DFT results

| Compound | Space group | System | Method | Volume [Å³ per atom] |
|---|---|---|---|---|
| IrPt7 | No. 225 | - | DFT (r2SCAN) | 15.1 |
| ordered Sn0.25Ge0.5Si0.25Se2 | No. 81 | (100)-plane biaxial strain: -0.5% | DFT-PBEsol | 27.3 |
| Cd3SnSe4 | No. 139 | - | DFT-PBEsol | 23.2 |
| Ta6Al7 | R-3m | -2% uniaxial strain along [11-20] | DFT (r2SCAN) | 15.9 |